First-principles data

Formula & Space group & Case & Theory & Remark & Result \\
\hline
zinc-blende SiGe & No. 216 & C interstitial defect, an ordered alloy, charge -1, Cs symmetry, local vibrational mode: the 3rd highest of 3, mostly of atoms other than the defect's C & RPBE at r²SCAN's lattice & - & vibrational wavenumber in the harmonic approximation using a cell with 64 sites and a single k point 480 cm⁻¹ \\
monoclinic ZnGaInO$_4$ & No. 10 & N replacing O next to Sn replacing In, Ga and Zn ordered in rows, charge 0, on the O site with 1 Ga at 1.94 Å and 3 In at 2.21 to 2.23 Å and the In site with 6 O at 2.17 to 2.23 Å, atom: N with 1 Ga at 1.92 Å, 1 Sn at 2.09 Å and 2 In at 2.17 to 2.18 Å, part of the defect & r2SCAN meta-GGA & - & ground-state Bader charge of N -1.56 e \\
a-SiO$_2$ slab with 4.1 surface OH per nm² & - & reaction OH* + Hthd → thd* + H2O (Hthd = 2,2,6,6-tetramethyl-3,5-heptanedione (enol)), slab cell with a surface area of 1.45 nm² & ωB97M-V//r²SCAN+rVV10 & not checked against measurements; one patch of a glass that a learned potential made; the slab has a lower form & reaction energy from the separated reactants to the adsorbed products -0.76 eV; ΔE$_{rxn}$ (separated reactants → separated products) -0.36 eV; reaction energy for desorption of the gaseous product 0.40 eV \\
C54-TiSi$_2$ & - & Fe replacing Ti & RPBE & not checked against measurements & relaxation volume ΔV$_{rel}$ -8.5 Å3; on-site magnetic moment of the solute 0.0 Bohr magnetons; defect-induced change in total magnetic moment 0.0 Bohr magnetons; formation energy sensitivity to equibiaxial tensile strain in the (001) plane, ∂E$_{form}$/∂ε 119 meV/%; dE_f/dε (uniaxial stress ∥ [100], tensile ε > 0) 62 meV/% \\
adsorbate-free Ir(111) & - & surface Ir atom (bonded to H and 9 Ir, and to C of the adsorbate; 0.1 Å above the adsorbate-free surface's top heavy atom) beside intact adsorbed (1,3-cyclohexadiene)(methylcyclopentadienyl)iridium, coverage = 0.98/nm2 & r²SCAN on r²SCAN+rVV10 geometries & partly dissociated, with a bond stretched by over 18% & ground-state Bader charge of Ir -0.02 e; Ir Bader charge (core-hole state, incl. hole charge) -0.17 e \\
isolated neutral As–Ru diatomic system & - & lowest state found, impact parameter b = 0, vs. E$_{cm}$ & scalar-relativistic ωB97M-V & not checked against measurements & r$_{min}$ at 1000 eV 0.626 Å; r$_{min}$ at 3000 eV 0.453 Å \\
amorphous In-Ga oxide (In:Ga = 3:1) & - & In atom (bonded to 6 O at 2.03 to 2.59 Å), defect-free, quenched sample 3 & r²SCAN with semicore states & such values missed their lab check, which had only other elements; a learned potential made the glass & ¹¹⁵In NMR quadrupolar coupling parameter C_Q -363 MHz \\
rutile GeO2 & P42/mnm & Ni on Ge's site, in its lowest form at each charge & r2SCAN meta-GGA & not checked against measurements & relaxation volume of the defect with charge -1, electron chemical potential at the VBM 2.5 Å3; relaxation volume in charge state -1 with the Fermi level at the conduction band minimum -5.7 Å3 \\
bare W(110) & - & C atom (in C10H10Hf; bonded to H, 2 C and Hf, and to W of the surface) of reacted HfCp2Me2 (split into C10H10Hf (on W) and 2 × CH3 (on W)), coverage 0.88 per nm² & r²SCAN+rVV10 & other products may be lower & r(C-H) 1.11 Å; r(C-C) 1.42 Å; r(C-Hf) 2.44 Å; C(adsorbate)-W(surface) bond distance 2.73 Å; Δz above the uppermost heavy atom of the adsorbate-free surface 2.9 Å \\
reaction Ru(cyclo[CH2CHCHCHCHCH])(PhEt)* → Ru(PhEt)* + cyclo[CH2CHCHCHCHCH]* on Ru(10-15) & - & PhEt: ethylbenzene & r²SCAN+rVV10//rev-vdW-DF2 & the same calculation in rev-vdW-DF2 missed its lab check; the barrier may be far too high, as the path may not begin at the reactant's lowest pose; no saddle, as the path falls straight to the products & maximum energy along the proposed reaction path, relative to the adsorbed reactant 0.62 eV \\
clean TiN(100) & - & reaction SiMe2(tBu)(NMe2) → C8H20NSi* + H* (by C-H scission, with the H going to the surface's N; SiMe2(tBu)(NMe2) = (tert-butyl)(dimethylamino)dimethylsilane), slab cell with a surface area of 1.16 nm² & rev-vdW-DF2//r²SCAN+rVV10 & not checked against measurements & reaction energy from the separated reactants to the adsorbed products 0.11 eV \\
O$_2$ on hydroxylated anatase TiO$_2$(001) with 4.7 terminal OH per nm² & - & adsorbed without dissociation, 0.78/nm² & r²SCAN+rVV10 & the real surface's reconstruction is left out & deformation energy of the surface 0.00 eV; deformation energy of the adsorbate 0.00 eV; adsorbate-slab interaction energy, excluding deformation energies -0.17 eV; dispersion component of the adsorption energy from the nonlocal correlation functional -0.10 eV; change in zero-point energy upon adsorption 0.02 eV; highest harmonic wavenumber of the adsorbate 1622 cm⁻¹ \\
amorphous Al2O3 with 7.2 F per nm² & - & reaction AlBr2* + F* → Al vacancy + AlFBr2(g) at a top Al atom (originally bonded to 2 O and 2 F), 1.11 nm² cell & HSE06-D3(BJ)//r²SCAN+rVV10 & not checked against measurements; a state may be metastable; one patch of a glass that a learned potential made; the surface is metastable, as it has a lower form & desorption energy of the etching product 3.22 eV \\
the gas-phase dissociation Ir(MeCp)(CO)2 → Ir(MeCp)(CO) + CO & - & - & B2GP-PLYP-D3(BJ)//ωB97X-D3(BJ) & not checked against measurements; a ground state's spin is unsure & bond dissociation energy (BDE) at 0 K 3.22 eV \\
alpha-GaN & - & B replacing Ga next to Zn replacing Ga, charge -1, C1 symmetry, local vibrational mode: the 2nd highest of 8 & r2SCAN meta-GGA & may lie within the host's longitudinal optical band & vibrational frequency in the harmonic approximation 763 cm⁻¹; mode wavenumber in the harmonic approximation (defect B as B-10 rather than B-11) 774 cm⁻¹ \\
rutile TiO2 with 1 La for Ti and 1 Ta for Ti in 8 formula units & - & lowest arrangement found, stress-free, space group P1 & r²SCAN+rVV10 & not checked against measurements; the rutile cell is partly reconstructed & maximum atomic displacement of O relative to its ideal position 0.50 Å \\
native oxide of molybdenum, modeled as amorphous MoO$_3$ with 4.1 OH per nm² & - & reaction O-H* + Hf(NMe2)4 → O-Hf(NMe2)3* + HNMe2 (Hf(NMe2)4 = tetrakis(dimethylamido)hafnium) at a full inhibitor layer of aniline (bound by aniline + OH* → C6H6N* + H2O; 2.7 per nm²), less one molecule per cell,, slab cell with a surface area of 1.46 nm² & HSE06-D3(BJ)//r²SCAN+rVV10 & not checked against measurements; from a constrained structure, not a true saddle; one patch of a glass that a learned potential made; the true top may be higher & transition-state level, with the zero of energy at the separated reactants -1.24 eV; reaction barrier from the adsorbed state 0.68 eV \\
clean RuAl(110) & - & surface Al atom (bonded to 6 Ru and 3 Al, and to C and Co of the adsorbate; 0.1 Å below the adsorbate-free surface's top heavy atom) beside reacted Co(CO)3(NO) (split into C2CoNO3 (on Al and Ru) and CO (on Ru)), coverage = 1.00/nm2 & r²SCAN+rVV10 & other products may be lower & shortest Al-Ru bond distance 2.45 Å; length of the longest aluminum–ruthenium bond 2.66 Å; smallest bonded Al–Al distance 2.81 Å; longest Al–Al bond 2.95 Å; length of the Al-C bond to the adsorbed species 2.35 Å; length of the Al-Co bond to the adsorbed species 2.52 Å \\
gas-phase dissociative ionization e⁻ + HfMeF2 → HfF2⁺ + CH3 + 2 e⁻ & - & - & CCSD(T)//ωB97X-D3(BJ) & not checked against measurements & thermodynamic threshold (T = 0 K) 10.67 eV \\
cubic AlSb & No. 216 & La replacing Al & r²SCAN+rVV10 with HSE06 band edges & a charge may not be stable & most positive stable charge state 1 e; lowest value of q among the stable charge states 0.00 e \\
gaseous SnCl(NH2)2⁺ & - & singlet, cation of: diamidochlorotin & ωB97X-D3(BJ) & - & Sn-Cl internuclear distance 2.230 Å; Sn–N distance (center to ligand) 1.917 Å; Cl–Sn–N interatomic angle 118 degrees; angle N-Sn-N 124 degrees \\
amorphous In-Ga-Zn-O (In:Ga:Zn = 5:1:6) & - & O atom (bonded to 3 In and 1 Zn; 2.53 Å from the defect) at an O vacancy (charge 0; the missing O was bonded to 1 In, 1 Ga and 1 Zn; nearest metals Zn at 1.5 Å, Ga at 1.7 Å, In at 2.7 Å, Zn at 3.2 Å and Zn at 3.4 Å) & r2SCAN meta-GGA & not checked against measurements; a learned potential made the glass; it may ionize in a larger cell; with the core hole its sign may differ & initial-state O 1s core-level shift (CLS) from the mean O binding energy in the defect-free film 0.49 eV; initial-state oxygen 1s core-electron binding energy minus that of the same atom without the defect -0.18 eV \\
native copper oxide modeled as Cu$_2$O(100) with 5.6 bridging OH nm⁻² & - & reaction HfCl4 → HfCl3* + Cl* at a full inhibitor layer of butylphosphonic acid (bound by BuPO3H2 + OH* → PC4H10O3* + H2O; 5.6 per nm²), in-plane cell area 1.43 nm², pressure of the gas 10 Pa & transition-state theory on rev-vdW-DF2//r²SCAN+rVV10 & not checked against measurements; a surface atom is drawn up, over an unknown barrier; from a constrained structure, not a true saddle; the final products' energy is unknown; with estimated vibrations & log10 of net reaction events per site per second at 150 °C, disregarding competing reactions -71.3; log10 of net reaction events per site per second at 250 °C, disregarding competing reactions -57.7; log10 of net reaction events per site per second at 350 °C, disregarding competing reactions -48.5 \\
aqueous half-reaction [Co(C3H4N2)(H2O)5]³⁺ + e⁻ ⇌ [Co(C3H4N2)(H2O)5]²⁺ & - & ligand, in any protonation state: imidazole & PBE0-D3(BJ)/SMD//B3LYP-D4 with 12 explicit outer waters & the method's mean absolute error on like measurements is 0.19 V; a ligand is largely a radical, so the oxidation state is only formal; a species may have a lower form & E°_red (vs. SHE) 2.20 V \\